Calculated properties

Crystal & System & Theory & Remark & E°_red (vs. SHE) [V] \\
\hline
aqueous half-reaction [Cu(NH3)2(H2O)4]²⁺ + e⁻ ⇌ [Cu(NH3)2]⁺ + 4 H2O & - & ωB97M-V/SMD//B3LYP-D4 with 12 explicit outer waters & the method's mean absolute error on like measurements is 0.19 V & 0.17 \\
aqueous-phase redox equilibrium [PtCl2(OH)3(H2O)]⁻ + 2 e⁻ + 2 H⁺ ⇌ [PtCl2(OH)(H2O)]⁻ + 2 H2O & - & r2SCAN-D4/SMD//B3LYP-D4 with 12 explicit outer waters & the method's mean absolute error on like measurements is 0.30 V & 0.77 \\
aqueous half-reaction [Co(H2PO4)(H2O)5]²⁺ + e⁻ ⇌ [Co(H2PO4)(H2O)5]⁺ & ligand, in any protonation state: phosphate & PBE0-D3(BJ)/SMD//B3LYP-D4 with no outer waters and a literature proton hydration energy & the same calculation in ωB97M-V/SMD missed its lab check; the method's mean absolute error on like measurements is 0.38 V & 2.47 \\
aqueous half-reaction [Sn(H2O)6]⁴⁺ + 2 e⁻ ⇌ [Sn(H2O)5]²⁺ + H2O & - & PBE0-D3(BJ)/SMD//B3LYP-D4 with no outer waters and a literature proton hydration energy & the same calculation in ωB97M-V/SMD missed its lab check; the method's mean absolute error on like measurements is 0.38 V & 1.41 \\
aqueous half-reaction [Ti(OH)(H2O)5]³⁺ + H⁺ + e⁻ ⇌ [Ti(H2O)6]³⁺ & - & LC-ωPBE-D3(BJ)/SMD//B3LYP-D4 with no outer waters & the same calculation in ωB97M-V/SMD missed its lab check; the method's mean absolute error on like measurements is 0.44 V & 1.11 \\
aqueous half-reaction [VOCl2(H2O)3] + H⁺ + e⁻ ⇌ [VCl2(OH)(H2O)3] & - & PBE0-D3(BJ)/SMD//B3LYP-D4 with 12 explicit outer waters & the method's mean absolute error on like measurements is 0.19 V & 0.50 \\
aqueous [Fe(C2O4)(H2O)4]⁺/[Fe(C2O4)(H2O)4] redox couple & ligand, in any protonation state: oxalate & r2SCAN-D4/SMD//B3LYP-D4 with 12 explicit outer waters & the method's mean absolute error on like measurements is 0.30 V & 0.07 \\
aqueous half-reaction [SnCl3(OH)3]²⁻ + 2 H⁺ + 2 e⁻ ⇌ [SnCl3(OH)]²⁻ + 2 H2O & - & r2SCAN-D4/SMD//B3LYP-D4 with 12 explicit outer waters & the method's mean absolute error on like measurements is 0.30 V; a species often fell apart among outer waters & 0.11 \\
the aqueous half-reaction [Cu(NH3)4(H2O)2]²⁺ + e⁻ ⇌ [Cu(NH3)4]⁺ + 2 H2O & - & PBE0-D3(BJ)/SMD//B3LYP-D4 with no outer waters and a literature proton hydration energy & the same calculation in ωB97M-V/SMD missed its lab check; the method's mean absolute error on like measurements is 0.38 V & -0.08 \\
half-reaction [VO2(H2O)4]⁺(aq) + H⁺(aq) + e⁻ → [VO(OH)(H2O)4]⁺(aq) & - & ωB97M-V/SMD//B3LYP-D4 with 12 explicit outer waters & the method's mean absolute error on like measurements is 0.19 V & 1.14 \\
aqueous half-reaction [MoO2F4]²⁻ + e⁻ ⇌ [MoO2F4]³⁻ & - & ωB97M-V/SMD//B3LYP-D4 with 12 explicit outer waters & the method's mean absolute error on like measurements is 0.19 V & -0.41 \\
aqueous half-reaction [Co(NH3)5(H2O)]³⁺ + e⁻ ⇌ [Co(NH3)5(H2O)]²⁺ & - & r2SCAN-D4/SMD//B3LYP-D4 with no outer waters and a literature proton hydration energy & the same calculation in ωB97M-V/SMD missed its lab check; the method's mean absolute error on like measurements is 0.26 V & 0.10 \\
aqueous half-reaction [TiCl2(H2O)4]²⁺ + e⁻ ⇌ [TiCl2(H2O)4]⁺ & - & PBE0-D3(BJ)/SMD//B3LYP-D4 with 12 explicit outer waters & the method's mean absolute error on like measurements is 0.19 V & 0.84 \\
aqueous half-reaction [RuO(H2O)5]²⁺ + e⁻ ⇌ [Ru(OH)2(H2O)4]⁺ & - & PBE0-D3(BJ)/SMD//B3LYP-D4 with no outer waters and a literature proton hydration energy & the same calculation in ωB97M-V/SMD missed its lab check; the method's mean absolute error on like measurements is 0.38 V & 0.99 \\
half-reaction [Ir(OH)3(H2O)3]⁺(aq) + H⁺(aq) + e⁻ → [Ir(OH)2(H2O)4]⁺(aq) & - & ωB97M-V/C-PCM//B3LYP-D4 with no outer waters & the same calculation in ωB97M-V/SMD missed its lab check & 1.15 \\
aqueous half-reaction [RuOF5]⁻ + 2 H⁺ + 2 e⁻ ⇌ [RuF5(H2O)]⁻ & - & ωB97M-V/C-PCM//B3LYP-D4 with no outer waters & the same calculation in ωB97M-V/SMD missed its lab check; a closed shell was kept, though an open one is lower & 1.85 \\